[DFT-HSE06] maricite NaFePO₄: calculated bandgap energy = 4.21 eV
[DFT-r2SCAN] Ga6Al5 [C2/m]: imaginary part of the interband dielectric function at 0.5 eV = 225, imaginary part of the interband dielectric function at 0.75 eV = 126, imaginary part of the interband dielectric function at 1 eV = 92, imaginary part of the interband dielectric function at 1.25 eV = 71, imaginary part of the interband dielectric function at 1.5 eV = 55, imaginary part of the interband dielectric function at 2 eV = 30
[DFT-r2SCAN] monoclinic KCrUO₆(NO₃) [P2₁/c, #14]: magnitude of the N quadrupole coupling constant = 0.316 MHz, highest-frequency N NQR line = 0.254 MHz
[r2SCAN+U] triclinic Li₂VF₅·H₂O [P1̄, #2]: average Bader charge of Li = 0.92 e, average Bader charge of V = 2.11 e, average Bader charge of O = -1.27 e, average Bader charge of H = 0.66 e, average Bader charge of F = -0.80 e
[r2SCAN+rVV10] monoclinic C₇H₁₆N₂O₄ [P2₁, #4]: average Bader charge of C = 0.62 e, average Bader charge of H = 0.20 e, average Bader charge of O = -1.27 e, average Bader charge of N = -1.24 e
[DFT-HSE06] tetragonal AmOAt [P4/nmm, #129]: calculated bandgap energy = 1.61 eV
[r2SCAN+rVV10] rhombohedral SnTe₂ [R3̄m, #166]: Sn 5s partial density of states at the Fermi level per eV per Sn atom = 0.11, Sn 5p partial density of states at the Fermi level per eV per Sn atom = 0.042, Te 5s partial density of states at the Fermi level per eV per Te atom = 0.012, Te 5p partial density of states at the Fermi level per eV per Te atom = 0.37
[r2SCAN+rVV10] hexagonal BaCuAs [P6̄m2, #187]: energy separation between the two highest valence bands = 0.00 eV
[r2SCAN+U] NaBa3MoO6 [C2/c]: DOS effective mass m_d* of the conduction band = 1.1 m0, conduction-band effective DOS at 300 K = 2.9e+19 per cm³, spacing of the two lowest conduction bands in the spin channel of the CBM = 0.22 eV, energy distance to the bottom of the conduction band of opposite spin = 0.43 eV, effective mass (holes) = 9.0 m0, m_h* (DOS) = 7.3 m0
[DFT-r2SCAN] CaSn(PO4)2 [C2/c]: effective mass of electrons = 0.71 m0
[r2SCAN+rVV10] monoclinic KPb₂LaSe₄ [P2/m, #10]: mean atomic volume = 29.9 Å³ per atom
[DFT-r2SCAN] orthorhombic Ca₂Sb₂O₅ [Pnma, #62]: mean atomic volume = 16.4 Å³ per atom
[r2SCAN+rVV10] monoclinic CsCdScSe₃ [P2₁/m, #11]: V_zz(Cs) = -4.90 ×10²¹ V/m², EFG asymmetry parameter η at the Cs site = 1, magnitude of the Cs quadrupole coupling constant = 0.407 MHz, highest-frequency Cs NQR line = 0.078 MHz, V_zz(Cd) = -4.87 ×10²¹ V/m², EFG asymmetry parameter η at the Cd site = 0.39
[r2SCAN+rVV10] trigonal BaMgSbH [P3m1, #156]: energy separation between the two highest valence bands = 0.20 eV
[r2SCAN+U] ZnScCrO4 [Imma]: Pugh's ratio B/G = 2.28, compressional wave velocity = 7.62 km/s, shear sound velocity = 4.01 km/s, average acoustic velocity = 4.48 km/s, θ_Debye = 599 K, minimum phonon thermal conductivity = 1.8 W/(m·K)
[DFT-r2SCAN] tetragonal LaNiZnSn₂ [P4/nmm, #129]: magnitude of the Ni quadrupole coupling constant = 5.19 MHz, highest-frequency Ni NQR line = 2.59 MHz, V_zz(Zn) = -3.43 ×10²¹ V/m², EFG asymmetry parameter η at the Zn site = 0.00, magnitude of the Zn quadrupole coupling constant = 10.1 MHz, highest-frequency Zn NQR line = 3.04 MHz